DFT results

compound, space group, system, functional, result
sodium copper oxide NaCuO2, Pmmn, temperature: 300, Boltzmann equation in r2SCAN+U, mode-averaged phonon linewidth normalized by frequency at 300 K in r2SCAN with a Hubbard U correction 4.3 %; wave-like tunneling fraction of the lattice thermal conductivity at 300 K from the Boltzmann transport equation with r2SCAN+U 8.77 %
Cs7TlNi8Cr12O48, R3, temperature: 300, Boltzmann equation in r2SCAN+U, mode-averaged phonon linewidth normalized by frequency at 300 K in r2SCAN with a Hubbard U correction 3.3 %; fraction of the lattice thermal conductivity from wave-like tunneling at 300 K in r2SCAN with a Hubbard U correction 55 %
titanium vanadium oxide Ti4V2O11, P-1, temperature: 300, Boltzmann equation in r2SCAN+U, mode-averaged phonon linewidth normalized by frequency at 300 K in r2SCAN with a Hubbard U correction 3.6 %; wave-like tunneling fraction of the lattice thermal conductivity at 300 K from the Boltzmann transport equation with r2SCAN+U 27.60 %
Ti5V2O13, P-1, temperature: 300, Boltzmann equation in r2SCAN+U, mode-averaged phonon linewidth normalized by frequency at 300 K in r2SCAN with a Hubbard U correction 3.1 %; wave-like tunneling fraction of the lattice thermal conductivity at 300 K from the Boltzmann transport equation with r2SCAN+U 26.23 %